Simulation summary

At the rev-vdW-DF2 level, an ordered monolayer of the thiol C11H24S (R-SH → RS* + H*, R = undecyl, H* on a surface anion) on clean monoclinic WO3(001) (1-molecule cell, 1.84 molecules/nm²) (remark: not checked against measurements; protons moved, so the layer isn't quite the equation's product) shows a ΔE_rxn per molecule (vs uncoated surface + gas, negative if favourable) of -1.67 eV and an area-normalised energy of reaction between the uncoated substrate and the vapour (negative when exothermic) of -3.1 eV/nm².
At the BEEF-vdW on rev-vdW-DF2 geometries level, an ordered monolayer of the thiol C6H6S (R-SH → RS* + H*, R = phenyl, H* on a surface anion) on bare anatase TiO2(101) slab (1-molecule cell, 2.58 molecules/nm²) (remark: not checked against measurements; protons moved, so the layer isn't quite the equation's product) shows a ΔE_rxn per molecule (vs uncoated surface + gas, negative if favourable) of -0.79 eV.
According to optB88-vdW on rev-vdW-DF2 geometries, an ordered monolayer of the alkene C14H12 (Si-H* + R-CH=CH2 → Si-CH2CH2R*, R = biphenyl-4-yl) on (2×1) phase of H on Si(100) with all dimers doubly occupied (one H per dimer atom) (2-molecule cell, 3.38 molecules/nm²) (remark: not checked against measurements) has a ΔE_rxn per molecule (vs uncoated surface + gas, negative if favourable) of -2.20 eV.
According to BEEF-vdW on rev-vdW-DF2 geometries, an ordered monolayer of the thiol C11H24S (R-SH → RS* + ½ H2, R = undecyl) on bare Mo(110) (4.09 molecules per nm², 2 per cell) (remark: not checked against measurements) has a ΔE_rxn per molecule (vs uncoated surface + gas, negative if favourable) of -2.87 eV and a substrate work function before coating of 4.80 eV.
According to r²SCAN+rVV10 on rev-vdW-DF2 geometries, an ordered monolayer of the thiol C7H8S (R-SH → RS* + ½ H2, R = benzyl) on unmodified copper (111) (1-molecule cell, 3.64 molecules/nm²) (remark: not checked against measurements; without the metal adatoms that real thiolates bind) has a ΔE_rxn per molecule (vs uncoated surface + gas, negative if favourable) of -1.82 eV.
At the optB88-vdW on rev-vdW-DF2 geometries level, an ordered monolayer of the thiol C2H6S (R-SH → RS* + ½ H2, R = ethyl) on bare Ru(0001) (4.54 molecules per nm², 2 per cell) (remark: not checked against measurements) shows a ΔE_rxn per molecule (vs uncoated surface + gas, negative if favourable) of -2.22 eV.
At the r²SCAN+rVV10 on rev-vdW-DF2 geometries level, an ordered monolayer of the phosphonic acid C11H25O3P (R-PO(OH)2 → RPO3H* + H*, R = undecyl, H* on a surface anion) on bare monoclinic HfO2(-111) (4.58 molecules per nm², 2 per cell) (remark: not checked against measurements; a proton has passed between the heads, so the equation gives their average form) shows a ΔE_rxn per molecule (vs uncoated surface + gas, negative if favourable) of -3.74 eV.
According to BEEF-vdW on rev-vdW-DF2 geometries, an ordered monolayer of the thiol C11H24S (R-SH → RS* + H*, R = undecyl, H* on a surface anion) on alpha-phase Al2O3 with a clean exposed (0001) plane (1-molecule cell, 2.56 molecules/nm²) (remark: not checked against measurements) has a ΔE_rxn per molecule (vs uncoated surface + gas, negative if favourable) of -1.83 eV.
According to BEEF-vdW on rev-vdW-DF2 geometries, an ordered monolayer of the amine C8H19N (R-NH2 → RNH2*, R = octyl) on bare Cu2O(111) (3.23 molecules per nm², 1 per cell) (remark: not checked against measurements; a non-stoichiometric surface may be more stable; includes a rearrangement of the surface) has a ΔE_rxn per molecule (vs uncoated surface + gas, negative if favourable) of -1.90 eV.
At the BEEF-vdW on rev-vdW-DF2 geometries level, an ordered monolayer of the thiol C7H8S (R-SH → RS* + ½ H2, R = benzyl) on unmodified tungsten (110) (2-molecule cell, 4.72 molecules/nm²) (remark: not checked against measurements) shows a ΔE_rxn per molecule (vs uncoated surface + gas, negative if favourable) of -2.30 eV and a substrate work function before coating of 5.06 eV.
At the rev-vdW-DF2 level, an ordered monolayer of the carboxylic acid C5H10O2 (R-COOH → RCOO* + ½ H2, R = butyl) on unmodified cobalt (0001) (1-molecule cell, 4.76 molecules/nm²) (remark: not checked against measurements) shows a ΔE_rxn per molecule (vs uncoated surface + gas, negative if favourable) of -1.33 eV, an area-normalised energy of reaction between the uncoated substrate and the vapour (negative when exothermic) of -6.3 eV/nm² and a substrate work function before coating of 5.23 eV.
According to r²SCAN+rVV10 on rev-vdW-DF2 geometries, an ordered monolayer of the thiol C11H24S (R-SH → RS* + ½ H2, R = undecyl) on pristine (100) face of TiN (2-molecule cell, 4.48 molecules/nm²) (remark: not checked against measurements) has a ΔE_rxn per molecule (vs uncoated surface + gas, negative if favourable) of -2.22 eV and a substrate work function before coating of 2.78 eV.